First-principles data

La3Ag2Ga [P4/mmm] by DFT (r2SCAN) → E_f -0.4 eV/atom
Ba2RhIr3Sb4 [P-4m2] by DFT (r2SCAN) → E_f -0.6 eV/atom
FrK5Br6 [C2/m] by r2SCAN+rVV10 → E_f -2.0 eV/atom
Ba3Ir4Sn16 [I4/mmm] by DFT (r2SCAN) → E_f -0.4 eV/atom
AgAu4Zn15 [P4/mmm] by DFT (r2SCAN) → E_f -0.1 eV/atom
La2PdGa3 [P6_3/mmc] by DFT (r2SCAN) → E_f -0.7 eV/atom
K3Hg2PtO6 [C2/m] by DFT (r2SCAN) → E_f -0.9 eV/atom
VNi5 [Cmmm] by DFT (r2SCAN) → E_f -0.1 eV/atom
PtCuGa [P3m1] by DFT (r2SCAN) → E_f -0.4 eV/atom
Na2PbUBr8 [P2/m] by r2SCAN+U → E_f -1.5 eV/atom
Ba2RhTeO6 [R-3m] by DFT (r2SCAN) → E_f -1.9 eV/atom
Cs2RbK2CuSb2 [R-3m] by r2SCAN+rVV10 → E_f -0.5 eV/atom
Li3NpS4 [P2/c] by DFT (r2SCAN) → E_f -1.5 eV/atom
Nb4W3Mo4 [C2/m] by DFT (r2SCAN) → E_f -0.1 eV/atom
TlFe2Cl8 [C2/m] by r2SCAN+U+rVV10 → E_f -0.9 eV/atom
Y2NiAg [Amm2] by DFT (r2SCAN) → E_f -0.3 eV/atom
Mn2WAl [P4/mmm] by DFT (r2SCAN) → E_f -0.1 eV/atom
CsHgPuSe3 [Cmcm] by r2SCAN+rVV10 → E_f -1.3 eV/atom
Ti11Zn9Ga4 [Cmmm] by DFT (r2SCAN) → E_f -0.3 eV/atom
FePt8 [I4/mmm] by DFT (r2SCAN) → E_f -0.2 eV/atom
Pd3Cu4Au [P4/mmm] by DFT (r2SCAN) → E_f -0.1 eV/atom
BaCa2Mg9 [R-3m] by DFT (r2SCAN) → E_f -0.1 eV/atom
MoCr10C3 [Fm-3m] by DFT (r2SCAN) → E_f 0.1 eV/atom
PdAu14Sb [Amm2] by DFT (r2SCAN) → E_f 0.0 eV/atom